Computed values

| formula | symmetry | functional | formation energy [eV per atom] |
|---|---|---|---|
| Rb3Nb2S11 | No. 15 | GGA-PBEsol | -0.90 |